DFT results

DFT (r2SCAN) predicts that SrAg2RuF8 [P2/m, #10] has a magnetization M of 0.00 μB per atom.
DFT (r2SCAN) gives LaMg4Zn2 [Cmmm, #65] a Re(ε) at 633 nm of -12 and an imaginary part of the dielectric function at 633 nm of 20.
r2SCAN+rVV10 predicts that KNiPS4 [P42/mnm, #136] has a Bader volume averaged over K sites of 21.7 Å^3, a Bader volume averaged over Ni sites of 15.9 Å^3, a Bader volume averaged over P sites of 10.4 Å^3 and a Bader volume averaged over S sites of 31.9 Å^3.
DFT (r2SCAN) predicts that Sc5AgAu4 [P4/mmm, #123] has a G-modulus of 40.8 GPa, a Young modulus of 109 GPa, a Poisson's ratio (μ) of 0.33, a ρ_calc of 9.55 g/cm³, a modulus of hydrostatic compression of 110 GPa and an elastic anisotropy (universal index) of 0.55.
r2SCAN+rVV10 gives CuGeSe3 [P21/m, #11] a number of electrons in occupied 3d states per Cu atom of 9.6, an occupied Cu 3d band center relative to the Fermi level of -2.92 eV, a number of electrons in occupied 4s states per Ge atom of 1.3, an occupied Ge 4s band center relative to the Fermi level of -10.31 eV, a number of electrons in occupied 4p states per Ge atom of 2.3 and a number of electrons in occupied 4p states per Se atom of 4.5.
DFT (r2SCAN) predicts that BaZnP2 [I4/mmm, #139] has a L* of 53, an a* value of 5, a CIELAB b* (+ yellow, − blue) of -10 and a chroma in the CIE L*a*b* colour space of 12.
DFT (r2SCAN) gives Mg3Co2Ga3 [Pnma, #62] an atomic volume of 16.6 A^3/atom.
r2SCAN+rVV10 gives HfNTe [Pmmn, #59] a density of states at the Fermi energy including spin-orbit interaction of 0.27 per eV per atom.
r2SCAN+rVV10 shifted to the HSE06 gap gives GeP2S6 [R3, #146] a zero-frequency electronic refractive index of 2.70, a high-frequency dielectric constant ε∞ of 7.30, an index of refraction at 589 nm of 3.00, a double refraction at long wavelengths of 0.374, an optical anisotropy Δn (589 nm) of 0.424 and a direct-transition absorption onset at α = 1 × 10⁴ cm⁻¹ of 1.98 eV.
DFT (r2SCAN) gives SrAgAu2Ga [I-4m2, #119] a plasma frequency of 5.18 eV, a Fermi velocity vF (rms) of 8.52 ×10⁵ m/s, an electrical resistivity times electron MFP of 16.0 ×10⁻¹⁶ Ω m², a lowest plasma frequency ωp of 4.45 eV, a largest principal plasma frequency of 5.50 eV and a ρ × λ (best axis) of 14.0 ×10⁻¹⁶ Ω m².
r2SCAN+U predicts that MgV4O8 [Pm, #6] has a Js of 0.51 T.
DFT (r2SCAN) gives Mo6Fe11C5 [C2/m, #12] an elastic stiffness constant C46 of -9.2 GPa.
r2SCAN shifted to the HSE06 gap gives Mg(OH)F [Pnma, #62] a direct-transition absorption onset at α = 1 × 10⁴ cm⁻¹ of 6.95 eV, a calculated absorption onset relative to the band gap of 0.06 eV, a direct-transition absorption onset at α = 10 × 10⁴ cm⁻¹ of 8.62 eV, an α_direct at λ = 589 nm of 0.00 per μm and an ideal solar cell efficiency η (thickness L = 0.5 μm, direct absorption) of 0.0 %.
DFT (r2SCAN) predicts that Mg4Pd5Cu [P4/mmm, #123] has a hyperbolic bandwidth of 0.00 eV and an average interband ε₂ between 800 and 2500 nm of 28.
r2SCAN+U predicts that Sr3CoTa2O9 [P-3m1, #164] has an average Sr Bader charge of 1.65 e, an average Co Bader charge of 1.45 e, an average Ta Bader charge of 2.96 e and an average O Bader charge of -1.37 e.
r2SCAN+U gives CoRuF5 [C2/c, #15] a max. atomic-sphere spin moment ms of 2.61 Bohr magnetons and a ΔE (lowest non-altermagnetic order minus lowest altermagnetic order) of -1.1 meV per magnetic atom.